Crystal, Symmetry, System, Theory, Remark, Result
CsAuSe₂, "P4/mbm, #127", at p = 2 GPa, TASK, -, hole mass (harmonic mean over directions) 1.076 m_e
Yb₃Ag₂HgGe₃, "Ima2, #46", -, PBEsol, -, calculated band gap 0.00 eV
W₄Se₅Te₃, "Cm, #8", -, r2SCAN+D3(BJ), doubtful, mean electron mass 0.50 electron masses
Pb₂ScBiO₆, "R3̄, #148", uniaxial [0001] strain of +0.75%, mBJ, -, hole mass (harmonic mean over directions) 1.379 m_e